Relaxed structures from a DFT study of an O vacancy near the interface of amorphous Al2O3 on bixbyite In2O3(001)

They can include metastable forms and reference structures, such as a clean host or a free molecule. Learned potentials proposed many of the starting structures, and made any amorphous part.

A periodic cell (Al44In48O137, charge +2), relaxed in r2SCAN:
229
Lattice="10.1571 0 0 0 10.1571 0 0 0 26.5713" pbc="T T T"
O 9.59 3.255 0.044
O 8.822 6.381 0.023
O 6.419 3.913 0.222
O 1.937 4.423 0.257
O 3.861 9.364 0.354
In 2.651 7.748 1.04
In 7.872 2.684 1.192
In 0.095 4.935 1.165
In 7.671 7.747 1.23
In 0.222 9.942 1.17
In 5.276 0.499 1.289
In 2.718 2.74 1.302
In 5.438 5.359 1.418
O 1.214 6.449 2.142
O 6.326 9.057 2.143
O 9.298 1.287 2.157
O 4.189 3.984 2.274
O 4.027 6.746 2.364
O 1.712 9.171 2.418
O 8.727 4.144 2.533
O 9.102 8.695 2.523
O 3.661 1.282 2.575
O 6.485 1.694 2.649
O 6.843 6.348 2.593
O 1.358 3.646 2.7
In 7.815 0.125 3.394
In 2.67 5.226 3.375
In 5.52 7.75 3.723
In 0.479 7.752 3.703
In 4.919 2.638 3.819
In 9.976 2.693 3.757
In 2.66 0.143 4.051
In 7.798 5.215 4.143
O 6.443 3.663 4.845
O 9.104 6.808 4.832
O 3.989 8.708 4.77
O 8.74 1.271 4.907
O 1.349 1.698 4.851
O 3.659 4.118 4.935
O 1.721 6.35 4.894
O 6.774 9.178 4.878
O 1.245 9.104 5.226
O 4.088 1.317 5.31
O 9.208 4.026 5.311
O 6.312 6.427 5.273
In 2.666 7.767 6.25
In 5.218 9.955 6.25
In 0.148 0.487 6.261
In 2.68 2.696 6.267
In 7.768 2.687 6.278
In 5.213 4.888 6.279
In 0.155 5.584 6.27
In 7.747 7.772 6.252
O 6.325 1.356 7.197
O 1.265 4.04 7.222
O 4.088 6.433 7.209
O 9.176 9.109 7.19
O 1.708 1.271 7.594
O 6.79 4.12 7.573
O 8.722 6.351 7.569
O 6.4 8.744 7.644
O 3.628 9.2 7.554
O 9.109 1.714 7.667
O 4.017 3.657 7.694
O 1.33 6.813 7.667
In 7.743 0.16 8.424
In 2.675 5.235 8.458
In 0.489 2.698 8.782
In 5.559 2.697 8.799
In 4.85 7.786 8.77
In 9.938 7.779 8.784
In 2.666 0.159 9.121
In 7.757 5.244 9.11
O 6.404 6.82 9.837
O 4 1.725 9.932
O 9.102 3.664 9.864
O 1.315 8.759 9.891
O 8.709 9.21 9.945
O 6.778 1.275 9.952
O 1.702 4.121 9.994
O 3.623 6.377 9.973
O 6.354 4.06 10.312
O 9.175 6.438 10.341
O 4.075 9.145 10.321
O 1.237 1.36 10.363
In 5.182 0.525 11.324
In 2.665 2.672 11.345
In 7.773 2.71 11.275
In 0.123 4.878 11.298
In 5.24 5.605 11.28
In 2.666 7.819 11.298
In 7.703 7.794 11.278
In 0.102 9.998 11.304
O 4.131 4.023 12.163
O 6.258 9.127 12.237
O 1.22 6.427 12.318
O 9.161 1.368 12.372
O 6.414 1.81 12.632
O 8.734 4.122 12.625
O 6.782 6.37 12.605
O 9.065 8.775 12.643
O 4.014 6.876 12.677
O 1.658 9.186 12.661
O 3.615 1.295 12.838
O 1.354 3.648 12.755
In 2.734 5.261 13.34
In 7.649 0.134 13.423
In 4.915 2.731 13.834
In 0.361 7.731 13.756
In 9.97 2.729 13.885
In 5.491 7.756 13.923
In 7.841 5.318 14.136
In 2.566 0.06 14.259
O 3.863 4.273 14.811
O 8.898 6.988 14.878
O 6.946 8.985 14.891
O 4.125 9.018 15.035
O 1.063 1.42 15.053
O 6.677 3.585 15.068
O 8.672 1.141 15.199
O 5.79 1.234 15.188
O 2.124 6.28 15.172
O 9.315 4.17 15.292
O 6.085 6.181 15.257
O 1.102 8.892 15.422
Al 7.233 2.019 15.751
Al 7.969 8.087 15.937
Al 4.779 0.131 16.086
Al 10.121 0.201 16.056
Al 5.952 4.753 16.22
Al 3.044 4.957 16.218
O 3.347 1.171 16.254
O 1.593 3.908 16.423
Al 1.666 7.379 16.511
Al 1.921 2.104 16.67
Al 0.019 4.797 16.659
O 9.151 9.064 16.893
O 4.581 4.146 17.18
O 0.172 6.523 17.151
O 7.392 4.898 17.356
O 7.042 7.652 17.37
O 0.651 1.085 17.494
O 7.239 2.084 17.519
O 2.91 6.241 17.525
O 5.53 9.903 17.619
O 1.547 8.475 17.984
O 9.664 3.897 18.206
Al 9.902 8.121 18.278
Al 7.909 3.496 18.378
Al 7.556 6.33 18.357
O 2.419 2.79 18.455
Al 4.136 3.227 18.609
Al 6.514 0.865 18.678
Al 5.932 8.369 18.67
Al 0.83 0.721 19.219
Al 0.959 3.546 19.21
Al 2.832 5.846 19.208
Al 2.717 8.787 19.214
O 8.949 6.916 19.344
O 5.037 1.863 19.402
O 6.257 6.666 19.451
O 4.361 8.373 19.528
O 6.982 9.509 19.537
O 9.857 9.527 19.543
O 2.495 0.29 19.743
O 6.856 3.974 19.701
O 4.037 4.609 19.753
O 7.822 1.574 19.996
O 1.46 5.026 19.984
O 0.332 2.18 20.131
O 2.353 7.272 20.28
Al 8.391 9.898 20.545
Al 6.024 5.445 20.701
Al 4.002 1.025 20.788
Al 6.529 2.603 20.909
Al 8.644 6.747 21.119
Al 3.776 7.78 21.418
Al 9.243 2.313 21.453
O 3.22 2.518 21.552
Al 3.877 4.295 21.564
O 4.574 6.235 21.556
O 8.177 8.392 21.62
O 5.629 1.221 21.729
O 7.455 5.659 21.735
Al 1.623 6.156 21.658
O 5.562 3.946 21.814
O 3.793 9.554 21.773
O 9.232 0.6 21.976
O 10.06 6.16 22.022
O 7.79 2.964 22.121
O 0.153 3.394 22.447
O 2.438 4.713 22.479
Al 1.846 2.876 22.722
O 2.41 7.447 22.729
O 1.618 1.019 22.929
Al 6.98 4.238 23.106
Al 3.006 10.104 23.213
Al 8.129 8.664 23.325
Al 0.076 0.338 23.403
Al 9.95 4.938 23.378
Al 5.857 1.133 23.468
O 9.859 8.857 23.89
O 7.174 10.072 23.953
O 6.143 5.516 24.087
O 4.267 0.719 24.181
O 6.199 2.707 24.182
O 8.445 4.69 24.21
O 1.686 3.174 24.525
O 0.959 5.837 24.458
O 8.041 7.4 24.493
Al 1.96 7.556 24.51
O 2.416 9.315 24.623
O 9.556 1.232 24.801
Al 4.854 5.962 25.123
Al 2.348 4.787 25.174
Al 7.522 5.877 25.242
O 4.131 4.337 25.299
Al 8.046 0.452 25.441
O 3.255 6.643 25.363
Al 9.52 7.812 25.503
Al 0.537 2.357 25.63
Al 5.325 3.043 25.67
Al 3.238 0.381 25.77
O 1.007 7.931 26.154
O 6.05 6.584 26.346
O 8.745 9.234 26.393
O 1.604 1.171 26.544
O 6.926 1.191 26.513
O 4.203 1.871 26.48

A periodic cell (Al44In48O137), relaxed in r2SCAN:
229
Lattice="10.1571 0 0 0 10.1571 0 0 0 26.5713" pbc="T T T"
O 1.913 4.456 0.171
O 6.44 3.868 0.267
O 3.849 9.366 0.35
In 2.643 7.676 0.94
In 0.065 4.911 1.01
In 7.619 7.702 1.147
In 0.213 9.771 1.077
In 7.871 2.605 1.164
In 2.678 2.753 1.199
In 5.244 0.477 1.281
In 5.386 5.321 1.349
O 9.303 1.185 2.114
O 1.174 6.374 2.116
O 6.308 9.024 2.131
O 4.155 3.957 2.254
O 4.004 6.716 2.338
O 1.713 9.093 2.423
O 8.745 4.104 2.476
O 6.816 6.301 2.545
O 9.072 8.605 2.474
O 3.63 1.283 2.551
O 6.479 1.649 2.65
O 1.353 3.588 2.647
In 7.823 0.065 3.344
In 2.632 5.187 3.317
In 9.974 2.642 3.683
In 0.482 7.709 3.653
In 5.505 7.711 3.676
In 4.896 2.617 3.775
In 2.642 0.111 3.996
In 7.805 5.185 4.074
O 1.341 1.677 4.838
O 6.434 3.642 4.818
O 9.105 6.779 4.815
O 3.997 8.688 4.759
O 8.736 1.238 4.876
O 3.646 4.103 4.918
O 1.725 6.32 4.878
O 6.779 9.148 4.86
O 6.318 6.402 5.243
O 1.238 9.077 5.218
O 4.08 1.295 5.29
O 9.211 3.998 5.268
In 0.149 0.472 6.233
In 2.678 2.679 6.238
In 7.769 2.667 6.234
In 5.213 4.87 6.242
In 0.155 5.561 6.237
In 2.668 7.751 6.221
In 7.749 7.751 6.221
In 5.222 9.937 6.214
O 6.329 1.341 7.183
O 1.267 4.03 7.216
O 4.099 6.42 7.201
O 9.175 9.1 7.182
O 3.635 9.187 7.547
O 1.71 1.264 7.589
O 6.8 4.109 7.559
O 8.732 6.343 7.561
O 6.408 8.732 7.629
O 9.112 1.712 7.65
O 4.021 3.645 7.681
O 1.335 6.799 7.654
In 7.747 0.153 8.41
In 2.687 5.231 8.444
In 0.494 2.694 8.773
In 5.575 2.697 8.784
In 4.859 7.784 8.759
In 9.952 7.778 8.768
In 2.683 0.163 9.111
In 7.765 5.244 9.099
O 6.42 6.831 9.844
O 6.797 1.285 9.945
O 4.014 1.738 9.935
O 9.119 3.671 9.873
O 1.33 8.76 9.887
O 8.726 9.214 9.941
O 1.712 4.129 9.991
O 3.634 6.383 9.972
O 6.367 4.071 10.311
O 9.194 6.439 10.337
O 4.095 9.157 10.319
O 1.256 1.368 10.361
In 5.195 0.544 11.332
In 7.794 2.725 11.283
In 0.145 4.893 11.31
In 5.259 5.624 11.293
In 2.685 7.832 11.304
In 7.732 7.803 11.29
In 0.123 10.005 11.309
In 2.679 2.694 11.353
O 4.138 4.057 12.172
O 6.288 9.152 12.232
O 1.238 6.449 12.343
O 9.19 1.392 12.375
O 6.425 1.837 12.628
O 6.81 6.384 12.62
O 8.761 4.14 12.655
O 4.037 6.901 12.69
O 9.104 8.781 12.651
O 1.693 9.213 12.658
O 3.628 1.335 12.849
O 1.368 3.673 12.764
In 7.683 0.162 13.422
In 2.738 5.298 13.391
In 4.936 2.785 13.845
In 0.42 7.764 13.814
In 9.991 2.767 13.934
In 5.511 7.783 13.942
In 7.892 5.348 14.171
In 2.554 0.111 14.278
O 3.879 4.328 14.822
O 8.938 7.017 14.897
O 6.983 9.003 14.872
O 4.159 9.104 15.011
O 1.079 1.474 15.093
O 6.738 3.619 15.07
O 8.69 1.169 15.191
O 5.808 1.305 15.186
O 2.148 6.35 15.234
O 6.119 6.196 15.269
O 9.374 4.209 15.373
O 1.117 8.97 15.428
Al 7.267 2.049 15.78
Al 8.007 8.125 15.936
Al 4.769 0.226 16.075
Al 10.149 0.23 16.094
Al 6.026 4.767 16.246
O 3.347 1.245 16.303
Al 3.109 5.006 16.291
O 1.65 3.954 16.436
Al 1.747 7.383 16.662
Al 1.915 2.168 16.756
Al 0.095 4.832 16.759
O 9.144 9.107 16.908
O 4.648 4.124 17.146
O 0.204 6.563 17.228
O 7.053 7.671 17.338
O 7.48 4.917 17.371
O 0.608 1.16 17.532
O 7.341 2.13 17.543
O 5.638 10.007 17.526
O 3.039 6.27 17.593
O 1.472 8.607 17.975
Al 9.878 8.159 18.322
Al 8.029 3.535 18.422
O 9.802 4.024 18.381
Al 7.49 6.355 18.376
O 2.42 2.863 18.52
Al 5.876 8.447 18.487
Al 4.15 3.258 18.591
Al 6.532 0.902 18.699
O 4.188 8.236 18.956
O 5.986 6.555 19.238
Al 0.739 0.764 19.266
Al 3.754 6.442 19.314
Al 2.585 8.798 19.317
O 5.009 1.86 19.367
O 8.814 6.991 19.395
Al 1.105 3.638 19.488
O 6.844 9.467 19.558
O 9.757 9.56 19.592
O 2.43 0.336 19.739
O 6.906 3.959 19.696
O 4.213 4.616 19.695
O 7.716 1.506 20.02
O 2.16 7.286 20.102
O 0.271 2.223 20.201
O 1.846 4.762 20.648
Al 5.902 5.331 20.587
Al 8.252 9.893 20.625
Al 3.922 1.036 20.763
Al 6.487 2.606 20.901
O 4.364 6.359 21.194
Al 8.548 6.851 21.205
O 3.075 2.458 21.503
Al 3.614 4.252 21.493
Al 1.627 6.367 21.492
Al 9.277 2.319 21.615
O 5.537 1.264 21.715
O 7.278 5.759 21.658
O 7.965 8.444 21.739
O 3.696 9.532 21.718
O 5.434 3.973 21.775
O 10.043 6.207 21.943
O 9.148 0.586 22.011
O 7.758 3.023 22.095
Al 4.227 7.795 22.248
O 0.19 3.411 22.569
O 2.496 7.327 22.779
O 1.465 0.919 22.931
Al 1.875 2.785 22.891
Al 6.854 4.275 23.064
O 2.793 4.436 23.088
Al 6.825 8.374 23.176
Al 2.916 10.123 23.175
Al 9.921 5.003 23.333
Al 10.128 0.047 23.369
Al 5.691 1.222 23.458
O 0.134 8.535 23.907
O 6.863 10.077 23.944
O 4.073 0.914 24.111
O 8.354 4.801 24.082
O 6.015 5.542 24.064
O 6.126 2.772 24.171
O 7.864 7.536 24.377
O 0.894 5.81 24.464
Al 1.78 7.608 24.477
O 2.538 9.258 24.617
O 1.651 2.947 24.669
O 9.451 0.992 24.769
Al 2.349 4.667 24.993
Al 7.446 5.965 25.131
Al 4.753 6.056 25.136
Al 7.869 0.326 25.362
O 3.149 6.726 25.409
Al 9.428 7.829 25.353
O 4.159 4.422 25.545
Al 0.422 2.14 25.607
Al 3.206 0.372 25.748
Al 5.314 3.073 25.706
O 6.02 6.618 26.328
O 0.874 8.024 26.287
O 8.598 9.157 26.328
O 8.769 6.368 26.438
O 6.862 1.156 26.49
O 4.181 1.863 26.469
O 9.539 3.154 26.546
O 1.55 1.053 26.559

A periodic cell (Al44In48O137, charge +1, net moment 1 μB), relaxed in r2SCAN:
229
Lattice="10.1571 0 0 0 10.1571 0 0 0 26.5713" pbc="T T T"
O 6.389 3.907 0.232
O 1.906 4.45 0.246
O 3.852 9.383 0.382
In 2.638 7.714 1.001
In 7.856 2.648 1.146
In 0.051 4.928 1.073
In 0.21 9.822 1.093
In 7.635 7.736 1.186
In 5.255 0.504 1.296
In 2.668 2.747 1.263
In 5.393 5.354 1.387
O 9.293 1.227 2.105
O 1.173 6.404 2.138
O 6.31 9.049 2.141
O 4.154 3.979 2.263
O 4.005 6.739 2.364
O 1.704 9.135 2.434
O 8.718 4.121 2.482
O 9.079 8.648 2.492
O 3.635 1.295 2.572
O 6.481 1.685 2.643
O 6.822 6.33 2.561
O 1.337 3.615 2.684
In 2.633 5.207 3.346
In 7.818 0.099 3.356
In 9.96 2.655 3.705
In 0.476 7.737 3.678
In 5.508 7.737 3.7
In 4.9 2.637 3.793
In 2.645 0.129 4.025
In 7.799 5.202 4.097
O 1.338 1.689 4.846
O 6.435 3.657 4.828
O 9.101 6.794 4.82
O 3.992 8.704 4.77
O 8.733 1.254 4.884
O 3.647 4.116 4.928
O 1.72 6.339 4.891
O 6.778 9.168 4.867
O 1.239 9.091 5.231
O 4.082 1.312 5.301
O 9.207 4.013 5.276
O 6.315 6.417 5.253
In 0.148 0.483 6.245
In 2.677 2.69 6.249
In 7.769 2.68 6.248
In 0.154 5.571 6.247
In 2.667 7.761 6.237
In 7.749 7.764 6.231
In 5.221 9.951 6.228
In 5.212 4.882 6.256
O 6.33 1.351 7.187
O 1.265 4.037 7.221
O 4.096 6.429 7.207
O 9.177 9.106 7.185
O 1.712 1.269 7.595
O 6.798 4.118 7.563
O 8.731 6.35 7.563
O 6.407 8.741 7.634
O 3.636 9.195 7.554
O 9.113 1.718 7.653
O 4.021 3.653 7.687
O 1.336 6.805 7.662
In 7.75 0.157 8.411
In 2.685 5.235 8.449
In 0.497 2.695 8.775
In 5.573 2.7 8.785
In 4.862 7.786 8.762
In 9.951 7.781 8.772
In 2.681 0.163 9.116
In 7.769 5.245 9.1
O 6.422 6.827 9.839
O 6.797 1.282 9.941
O 4.016 1.733 9.935
O 9.122 3.672 9.867
O 1.331 8.758 9.893
O 8.726 9.214 9.943
O 1.717 4.125 9.996
O 3.637 6.379 9.974
O 6.369 4.066 10.31
O 9.199 6.439 10.338
O 4.092 9.152 10.322
O 1.256 1.366 10.366
In 5.201 0.534 11.32
In 2.682 2.685 11.35
In 7.798 2.718 11.27
In 0.153 4.89 11.305
In 5.26 5.616 11.283
In 2.685 7.823 11.301
In 7.734 7.796 11.282
In 0.123 9.998 11.305
O 4.142 4.045 12.174
O 6.289 9.139 12.227
O 1.246 6.437 12.345
O 9.191 1.381 12.371
O 6.433 1.823 12.614
O 8.773 4.126 12.635
O 6.812 6.372 12.607
O 4.037 6.891 12.686
O 9.101 8.776 12.651
O 1.688 9.199 12.666
O 3.634 1.322 12.848
O 1.387 3.663 12.776
In 7.68 0.151 13.414
In 2.753 5.285 13.387
In 4.946 2.771 13.82
In 0.416 7.754 13.797
In 10.001 2.739 13.907
In 5.519 7.771 13.917
In 7.901 5.328 14.143
In 2.571 0.084 14.269
O 3.964 4.371 14.829
O 8.945 6.994 14.881
O 6.977 8.996 14.87
O 6.742 3.6 15.039
O 4.168 9.076 15.009
O 1.08 1.43 15.08
O 8.697 1.144 15.192
O 5.822 1.292 15.167
O 2.143 6.297 15.241
O 9.371 4.174 15.336
O 6.161 6.213 15.265
O 1.141 8.915 15.457
Al 7.277 2.038 15.764
Al 7.992 8.087 15.91
Al 4.791 0.207 16.047
Al 10.143 0.195 16.077
Al 5.977 4.748 16.173
O 3.365 1.221 16.276
Al 3.109 4.988 16.283
O 1.662 3.918 16.421
Al 1.723 7.357 16.633
Al 1.919 2.119 16.724
Al 0.094 4.8 16.704
O 9.14 9.066 16.887
O 4.641 4.101 17.142
O 0.189 6.518 17.206
O 7.432 4.892 17.333
O 7.051 7.667 17.342
O 0.628 1.094 17.517
O 7.333 2.105 17.537
O 5.641 10.017 17.522
O 3.07 6.267 17.59
O 1.449 8.489 18.034
O 9.765 3.963 18.291
Al 7.455 6.316 18.341
Al 9.836 8.113 18.3
Al 8 3.533 18.374
O 2.42 2.783 18.484
Al 5.891 8.478 18.453
Al 4.137 3.208 18.553
Al 6.546 0.897 18.701
O 4.214 8.232 18.967
Al 3.934 6.383 19.215
O 5.93 6.48 19.186
Al 0.742 0.729 19.255
Al 2.587 8.757 19.294
O 5.016 1.846 19.379
Al 1.057 3.592 19.364
O 8.784 6.939 19.377
O 6.854 9.455 19.559
O 9.753 9.526 19.57
O 2.439 0.291 19.741
O 6.927 3.939 19.701
O 4.222 4.567 19.668
O 7.726 1.488 20.048
O 0.261 2.196 20.168
O 1.764 4.797 20.383
O 2.36 7.378 20.396
Al 5.943 5.304 20.608
Al 8.282 9.871 20.612
Al 3.91 1.038 20.758
Al 6.467 2.587 20.903
O 4.454 6.333 21.193
Al 8.587 6.792 21.19
Al 3.625 4.223 21.387
O 3.067 2.469 21.508
Al 9.216 2.298 21.557
Al 1.628 6.076 21.645
O 5.513 1.25 21.726
O 7.301 5.736 21.661
Al 3.636 7.771 21.747
O 8.035 8.409 21.718
O 5.413 3.958 21.774
O 3.691 9.556 21.761
O 9.172 0.568 22.003
O 10.025 6.121 21.988
O 7.712 2.991 22.117
O 0.104 3.392 22.543
Al 1.796 2.844 22.818
O 2.53 4.657 22.751
O 2.372 7.304 22.856
O 1.494 0.96 22.968
Al 6.824 4.265 23.091
Al 2.948 0.008 23.234
Al 7.025 8.423 23.195
Al 10.15 0.088 23.389
Al 9.858 4.961 23.399
Al 5.728 1.231 23.465
O 6.936 10.1 23.937
O 5.99 5.613 24.026
O 0.12 8.584 23.956
O 8.294 4.768 24.14
O 4.132 0.906 24.159
O 6.109 2.795 24.173
O 7.91 7.513 24.406
O 0.807 5.817 24.54
Al 1.749 7.661 24.536
O 1.649 3.086 24.601
O 2.549 9.283 24.652
O 9.477 1.053 24.775
Al 2.271 4.778 25.117
Al 4.715 6.047 25.117
Al 7.405 5.967 25.171
Al 7.915 0.37 25.385
O 4.081 4.401 25.378
O 3.095 6.69 25.429
Al 9.438 7.827 25.399
Al 0.455 2.22 25.589
Al 5.257 3.092 25.688
Al 3.217 0.395 25.789
O 5.968 6.614 26.319
O 0.885 8.041 26.312
O 8.614 9.184 26.34
O 1.565 1.115 26.539
O 6.866 1.183 26.483
O 4.17 1.89 26.497
O 9.546 3.203 26.54
O 8.74 6.387 26.486

A periodic cell (Al44In48O137, charge +1, net moment 1 μB), relaxed in r2SCAN:
229
Lattice="10.1571 0 0 0 10.1571 0 0 0 26.5713" pbc="T T T"
O 6.401 3.921 0.229
O 1.931 4.451 0.286
O 3.875 9.402 0.381
In 2.663 7.734 1.011
In 7.875 2.659 1.14
In 0.065 4.934 1.098
In 0.23 9.84 1.095
In 7.655 7.749 1.188
In 5.282 0.518 1.292
In 2.686 2.739 1.286
In 5.415 5.362 1.399
O 9.311 1.239 2.106
O 1.191 6.416 2.142
O 6.327 9.059 2.141
O 4.172 3.986 2.269
O 4.023 6.747 2.368
O 1.721 9.148 2.434
O 8.727 4.127 2.485
O 9.097 8.661 2.494
O 3.657 1.294 2.577
O 6.5 1.697 2.641
O 6.843 6.342 2.566
O 1.349 3.619 2.7
In 7.832 0.107 3.358
In 2.649 5.213 3.351
In 9.97 2.659 3.715
In 0.486 7.743 3.682
In 5.524 7.747 3.704
In 4.916 2.64 3.8
In 2.659 0.132 4.032
In 7.807 5.207 4.104
O 1.348 1.687 4.848
O 6.446 3.661 4.831
O 9.11 6.798 4.82
O 4.001 8.706 4.773
O 8.742 1.257 4.886
O 3.657 4.117 4.93
O 1.729 6.342 4.892
O 6.789 9.174 4.868
O 1.248 9.092 5.231
O 4.093 1.315 5.304
O 9.213 4.015 5.278
O 6.321 6.42 5.255
In 0.155 0.481 6.249
In 0.16 5.574 6.249
In 2.673 7.761 6.24
In 7.755 7.766 6.234
In 5.227 9.951 6.234
In 2.683 2.69 6.252
In 7.774 2.681 6.254
In 5.218 4.884 6.261
O 6.335 1.351 7.19
O 1.268 4.035 7.217
O 4.099 6.428 7.207
O 9.182 9.105 7.186
O 1.716 1.268 7.594
O 6.799 4.115 7.563
O 8.732 6.347 7.561
O 6.41 8.739 7.636
O 3.639 9.195 7.554
O 9.116 1.714 7.654
O 4.024 3.652 7.688
O 1.338 6.805 7.662
In 7.751 0.156 8.416
In 2.685 5.231 8.45
In 0.498 2.693 8.776
In 5.57 2.695 8.79
In 4.862 7.785 8.765
In 9.95 7.776 8.775
In 2.679 0.158 9.117
In 7.767 5.241 9.101
O 6.418 6.821 9.837
O 6.79 1.275 9.949
O 4.013 1.726 9.933
O 9.114 3.661 9.864
O 1.328 8.755 9.89
O 8.722 9.208 9.941
O 1.713 4.12 9.99
O 3.634 6.376 9.97
O 6.366 4.06 10.307
O 9.19 6.433 10.336
O 4.089 9.146 10.323
O 1.251 1.359 10.363
In 5.192 0.529 11.33
In 2.678 2.675 11.349
In 7.784 2.71 11.277
In 0.138 4.877 11.299
In 5.25 5.606 11.282
In 2.681 7.817 11.3
In 7.724 7.792 11.281
In 0.118 9.995 11.305
O 4.14 4.03 12.164
O 6.279 9.131 12.233
O 1.234 6.429 12.326
O 9.178 1.372 12.37
O 6.423 1.815 12.636
O 8.75 4.121 12.63
O 6.797 6.369 12.604
O 9.092 8.773 12.643
O 4.027 6.878 12.684
O 1.681 9.189 12.663
O 3.626 1.302 12.845
O 1.359 3.648 12.752
In 7.671 0.138 13.422
In 2.736 5.268 13.361
In 4.925 2.743 13.848
In 0.401 7.74 13.781
In 9.986 2.73 13.902
In 5.511 7.759 13.925
In 7.867 5.318 14.137
In 2.572 0.061 14.272
O 3.833 4.264 14.806
O 8.918 6.992 14.855
O 6.973 8.982 14.882
O 4.156 9.045 15.015
O 1.079 1.418 15.067
O 6.71 3.586 15.072
O 8.69 1.146 15.191
O 5.804 1.252 15.204
O 2.128 6.289 15.213
O 9.332 4.166 15.317
O 6.106 6.173 15.253
O 1.116 8.901 15.445
Al 7.257 2.019 15.77
Al 8.008 8.091 15.924
Al 4.786 0.147 16.089
Al 10.142 0.202 16.072
Al 6.015 4.757 16.236
O 3.357 1.181 16.289
Al 3.056 4.95 16.257
O 1.601 3.891 16.407
Al 1.664 7.329 16.605
Al 1.921 2.11 16.701
Al 0.049 4.795 16.684
O 9.145 9.09 16.899
O 4.625 4.121 17.122
O 0.113 6.524 17.16
O 7.095 7.628 17.347
O 7.455 4.886 17.369
O 0.639 1.103 17.514
O 7.306 2.073 17.542
O 2.868 6.163 17.601
O 5.584 9.904 17.588
O 1.475 8.472 18.017
O 9.749 3.962 18.284
Al 9.865 8.167 18.319
Al 7.993 3.491 18.389
Al 7.619 6.329 18.365
O 2.439 2.805 18.466
Al 4.165 3.199 18.537
Al 5.901 8.316 18.567
Al 6.529 0.834 18.698
O 4.188 8.016 19.003
Al 2.646 8.777 19.249
Al 0.789 0.774 19.254
Al 1.081 3.654 19.303
Al 3.33 6.169 19.347
O 5.029 1.831 19.363
O 6.245 6.614 19.378
O 8.942 6.962 19.41
O 6.873 9.438 19.583
O 9.795 9.579 19.567
O 2.493 0.308 19.712
O 6.937 3.936 19.711
O 4.253 4.55 19.665
O 7.759 1.491 20.03
O 1.803 5.053 20.117
O 0.331 2.259 20.17
O 2.294 7.458 20.429
Al 5.975 5.359 20.584
Al 8.314 9.879 20.606
Al 3.951 1.058 20.75
Al 6.522 2.595 20.904
O 4.352 6.239 21.226
Al 8.61 6.791 21.197
Al 3.768 4.248 21.449
Al 9.258 2.309 21.546
O 3.121 2.504 21.503
O 5.549 1.269 21.721
O 7.339 5.719 21.712
Al 1.637 6.107 21.663
Al 3.664 7.781 21.727
O 8.082 8.416 21.726
O 5.492 3.972 21.788
O 3.729 9.569 21.751
O 9.221 0.58 21.99
O 10.049 6.109 22.004
O 7.76 2.987 22.125
O 0.133 3.402 22.536
O 2.476 4.668 22.604
Al 1.824 2.859 22.795
O 2.416 7.321 22.871
O 1.538 0.979 22.961
Al 6.889 4.301 23.076
Al 2.99 0.019 23.228
Al 7.067 8.433 23.193
Al 0.032 0.102 23.383
Al 9.899 4.96 23.417
Al 5.769 1.251 23.461
O 6.973 10.111 23.93
O 6.026 5.622 24.043
O 0.151 8.598 23.957
O 4.173 0.919 24.155
O 6.145 2.812 24.173
O 8.338 4.776 24.164
O 7.938 7.526 24.416
O 0.857 5.823 24.547
Al 1.784 7.683 24.545
O 1.679 3.128 24.587
O 2.58 9.305 24.651
O 9.514 1.071 24.766
Al 4.746 6.066 25.124
Al 2.285 4.803 25.183
Al 7.438 5.976 25.183
O 4.09 4.417 25.342
Al 7.949 0.388 25.379
Al 9.466 7.846 25.404
O 3.124 6.707 25.458
Al 0.488 2.244 25.58
Al 5.275 3.112 25.674
Al 3.248 0.415 25.786
O 5.994 6.627 26.333
O 0.915 8.059 26.312
O 8.645 9.204 26.34
O 1.593 1.138 26.533
O 6.897 1.192 26.48
O 4.194 1.911 26.495
O 9.576 3.217 26.54
O 8.77 6.403 26.495
